## 6H-perovskite Ba3NdRu2O9 in P63/mmc
r2SCAN meta-GGA results
ΔE_f: -2.4 eV/atom

## Fe2(TeO3)Cl2 in P21/m
r²SCAN+U+rVV10 results
ΔE_f: -1.3 eV/atom

## CsCl3 in Pnma
r²SCAN+rVV10 results
ΔE_f: -1.3 eV/atom

## C3H3MnNaO6 in P213
r²SCAN+U+rVV10 results
ΔE_f: -1.3 eV/atom

## CaSc2S3 in P-3m1
r2SCAN meta-GGA results
ΔE_f: -2.2 eV/atom

## Ag2HgAuCl6 in P1
r²SCAN+rVV10 results
ΔE_f: -0.6 eV/atom

## ScGa in Pm-3m
r2SCAN meta-GGA results
ΔE_f: -0.6 eV/atom

## La3Pd4Sn6 in Pnma
r2SCAN meta-GGA results
ΔE_f: -0.9 eV/atom

## Ti3TaW in C2/m
r2SCAN meta-GGA results
ΔE_f: 0.0 eV/atom

## C9H11NOS in P-1
r²SCAN+rVV10 results
ΔE_f: -0.1 eV/atom

## LiHf2S4 in C2/m
r2SCAN meta-GGA results
ΔE_f: -1.8 eV/atom

## Y2Ir3Ga in P63/mmc
r2SCAN meta-GGA results
ΔE_f: -0.9 eV/atom

## hexagonal Ni2In in P63/mmc
r2SCAN meta-GGA results
ΔE_f: 0.0 eV/atom

## Cu4AuGa in Pmmn
r2SCAN meta-GGA results
ΔE_f: -0.1 eV/atom

## strontium hafnium sulfide in R-3
r²SCAN+rVV10 results
ΔE_f: -2.1 eV/atom

## NbRh2Au in Pmmn
r2SCAN meta-GGA results
ΔE_f: -0.4 eV/atom

## Sr3CaLa2Te6 in C2/m
r²SCAN+rVV10 results
ΔE_f: -1.9 eV/atom

## Y4GaSe3 in Cmmm
r2SCAN meta-GGA results
ΔE_f: -1.8 eV/atom

## Sr2NiBr6 in P21/c
r²SCAN+U+rVV10 results
ΔE_f: -1.8 eV/atom

## Cs2NbSBr5 in I4mm
r²SCAN+rVV10 results
ΔE_f: -1.6 eV/atom

## Tl2W3MoO12 in C2/m
r²SCAN+U results
ΔE_f: -2.0 eV/atom

## NaNb2PS10 in C2/c
r²SCAN+rVV10 results
ΔE_f: -0.8 eV/atom

## IrInGe in P4/nmm
r2SCAN meta-GGA results
ΔE_f: -0.3 eV/atom

## YSn5 in Cmmm
r2SCAN meta-GGA results
ΔE_f: -0.2 eV/atom

## ScAu8Zn2 in C2/m
r2SCAN meta-GGA results
ΔE_f: -0.3 eV/atom

## KBi(SO4)2 in R32
r2SCAN meta-GGA results
ΔE_f: -1.6 eV/atom

## (S8)3(AsI3) in R3m
r²SCAN+rVV10 results
ΔE_f: 0.0 eV/atom

## Zr4AuIn3 in P4/mmm
r2SCAN meta-GGA results
ΔE_f: -0.5 eV/atom

## Sc2MnGeC in P4/mmm
r2SCAN meta-GGA results
ΔE_f: -0.7 eV/atom

## Rb2Fe2US4 in C2/m
r2SCAN meta-GGA results
ΔE_f: -1.2 eV/atom

## SrNiSn in C2/m
r2SCAN meta-GGA results
ΔE_f: -0.5 eV/atom

## Rb2KHfOF5 in I4mm
r2SCAN meta-GGA results
ΔE_f: -3.4 eV/atom